Computed values

an isolated pair of neutral O and P atoms, lowest electronic state found, classical scattering by the repulsive part of the potential, by centre-of-mass energy by scalar-relativistic CCSD(T) (remark: not checked against measurements) -> transport cross section at 100 eV 2.02 Å², transport cross section at 300 eV 1.13 Å², transport cross section at 1000 eV 0.464 Å², transport cross section at 3000 eV 0.184 Å²
zinc-blende boron phosphide (F-43m), hafnium incorporated on the boron sublattice, off-centre Hf configuration, q = +1, n$_{def}$ = 1 × 10^20 cm^-3, phonon–electron scattering omitted by PBEsol (partly with r²SCAN force constants) + T-matrix and Boltzmann transport (remark: the same calculation in r2SCAN missed its lab check on dopants that give free carriers; from a small supercell, whose images affect the defect strongly) -> phonon thermal conductivity at 300 K with the defect's mass mismatch but unchanged force constants 124 W m⁻¹ K⁻¹, κ$_{L}$ (300 K, defect IFC perturbation only) 179 W m⁻¹ K⁻¹
(10-14) facet of MgCl$_{2}$, reaction Mg* + 2 Cl* + 2 N2H4(g) → Mg vacancy + MgCl2(N2H4)2(g) at a top Mg atom (originally bonded to 5 Cl), A = 1.56 nm² per surface cell by ωB97M-V//r²SCAN+rVV10 (remark: not checked against measurements) -> overall reaction energy, normalised to the number of atoms removed 0.72 eV
monoclinic hafnium oxide, titanium in an interstitial position, charge +4, atom: O with 1 Ti at 1.83 Å and 3 Hf at 2.22 to 2.26 Å, 1.8 Å from the defect by r2SCAN -> ground-state Bader charge of O -1.23 e, defect-induced change in the Bader charge on oxygen 0.06 e
amorphous InGaZnO4 (cooled at 270 K/ps), Zn atom (with a share of the trapped electrons; neighbours O at 1.92, 1.93 and 2.03 Å; nearest metal In at 2.65 Å; 4.23 Å from the defect) at interstitial H (charge -1; as a hydroxyl; nearest metals Ga at 2.5 Å, Zn at 2.6 Å, Zn at 2.7 Å, In at 2.7 Å and Zn at 2.8 Å) by HSE06 ΔSCF on r²SCAN geometries (remark: not checked against measurements; a learned potential made the glass; it may ionize in a larger cell; metals trap two of the electrons, and in HSE06 such forms are almost never as stable as charge +1; includes a lasting rearrangement of the glass; without the cell's charged background, about 0.2 eV higher per unit of positive charge) -> E$_{B}$(Zn 2p) − ⟨E$_{B}$(Zn 2p, defect-free film)⟩ -0.62 eV
H/Si(111) at a coverage of one H on every top-layer Si atom, etch step (*Si)GeH2Cl + HF(g) → *SiH + GeH2ClF(g) (HF breaking the last Ge-Si back bond), 1.15 nm² slab model by RPBE//r²SCAN+rVV10 (remark: r2SCAN+rVV10 missed its lab check on barriers) -> E$_{a}$ (from the adsorbed state) 1.94 eV, transition-state energy relative to the separated reactants 1.82 eV, energy barrier for the back reaction from the adsorbed product complex 2.08 eV
the reaction SiBr3I* → SiBr3* + I* on Si-terminated tetragonal MoSi2(112) by optB88-vdW//rev-vdW-DF2 (remark: the same calculation in rev-vdW-DF2 missed its lab check) -> E$_{TS}$ relative to the gas-phase reactant -0.69 eV
TiAl (P4/mmm), (111) surface, L10 structure, 16.2 Å slab, relaxed in the 1×1 cell, cut between atomic planes 2.31 Å apart, with Ti and Al outermost on both sides, for the outermost Al atom by r2SCAN (remark: r2SCAN probably overstates the clean faces' magnetism) -> z − z$_{bulk}$ (z along the outward surface normal) 0.08 Å, lateral atomic relaxation from the bulk-truncated position 0.09 Å, QTAIM atomic charge -0.71 e, d$_{min}$(Al-Al) 2.812 Å, local magnetic moment 0.01 μB
bcc Mo Σ11 (332)[1-10] symmetric tilt grain boundary containing In, one Mo atom replaced by solute per 0.93 nm² of GB, 3.8 Å from the boundary plane by r2SCAN (remark: this method missed its lab check) -> impurity segregation energy with respect to the substitutional position in bulk Mo (negative = attractive) -0.21 eV
amorphous Al2O3 with 7.2 OH per nm², reaction O-H* + WCl5 → O-WCl4* + HCl at a full inhibitor layer of (dimethylamino)trimethylsilane (bound by SiMe3(NMe2) + H* → SiC3H9* + C2H7N; 2.7 per nm²), 1.11 nm² cell, gas at 10 Pa by transition-state theory on rev-vdW-DF2//r²SCAN+rVV10 (remark: not checked against measurements; from a constrained structure, not a true saddle; one patch of a glass that a learned potential made; the slab has a lower form; with estimated vibrations) -> Arrhenius activation energy of the surface reaction starting from the adsorbed state at 400 °C 1.48 eV, log10 of the rate constant from the adsorbed state in s⁻¹ at 400 °C 1.3, common logarithm of the rate coefficient for the reverse process (per second) at 400 °C 8.7, log10 γ (γ = reaction probability per collision) at 400 °C -12.2
3-layer stack of GaS in AbbA CaaC AbbA stacking, stacking written from the bottom layer up, anion sites capitalized by HSE06-D3(BJ) on r²SCAN+rVV10 geometries (remark: not checked against measurements) -> Δφ (electrostatic potential in vacuum, above minus below) 0.0 mV, vertical 2D polarization (up is positive) 0.000 pC/m
aqueous [WO$_{2}$(C$_{2}$HO$_{4}$)(C$_{2}$H$_{2}$O$_{4}$)(OH)(H$_{2}$O)] complex, octahedral, singlet, ligand bound by 2 carboxyl O, protonated at carboxyl O ×3; ligand, in any protonation state: oxalate by B3LYP-D4/C-PCM with 12 explicit outer waters (remark: a species may have a lower form) -> average distance from tungsten to the coordinated carboxyl oxygen 2.215 Å, mean W–O(oxido) bond length 1.740 Å, mean W–O(hydroxo) distance 1.901 Å, average W–OH₂ bond length 2.201 Å, no. of H-bonds donated to outer H₂O 4, number of hydrogen bonds donated to the solute by outer-shell water molecules 4
fourth transition state in the aqueous cleavage of the Si-N bond of Si(NH2)2-NH in the ring Si(NH2)2NH(SiH2NH) (a cluster model of silicon nitride) by acid hydrolysis with H3O⁺, 3 further explicit waters, etchant at 1 mol/L, associative path; at this point: 2 H transfers by B3LYP-D4/C-PCM -> Si–N distance to the leaving group 1.929 Å, imaginary frequency magnitude 896 cm^-1
amorphous SiO$_{2}$ with 4.1×10¹⁴ OH/cm², reaction [C2H3O2]* + HfCp(OMe)3 → OMe* + [C2H3O2]Hf(C5H5)(OMe)2 (HfCp(OMe)3 = (cyclopentadienyl)trimethoxohafnium) at a full inhibitor layer of acetic acid (bound by AcOH + OH* → C2H3O2* + H2O; 3.4 per nm²), slab cell with a surface area of 1.45 nm² by r²SCAN+rVV10 (remark: not checked against measurements; one patch of a glass that a learned potential made; the slab has a lower form) -> transition-state energy relative to the separated reactants -0.10 eV, activation barrier relative to the adsorbed state 0.77 eV, reaction energy to the adsorbed products, relative to the separated reactants -1.39 eV, ΔE$_{rxn}$ (separated reactants → separated products) -0.41 eV
aqueous equilibrium [HfF4(H2O)2] + F⁻ ⇌ [HfF5(H2O)2]⁻ by ωB97M-V/C-PCM//B3LYP-D4 with no outer waters (remark: the same calculation in ωB97M-V/SMD missed its lab check) -> log K for binding at 25 °C 17.9
aqueous conversion of [Pb(NH3)2(OH)(H2O)2]⁺ (square pyramidal, singlet) to [Pb(NH3)2(OH)(H2O)]⁺ (seesaw, singlet), balanced with H2O(l) by ωB97M-V/SMD//B3LYP-D4 with 12 explicit outer waters and a learned potential's vibrations (remark: not checked against measurements; unsure by about 10 kJ/mol) -> standard Gibbs free energy change at 25 °C 7.0 kJ mol⁻¹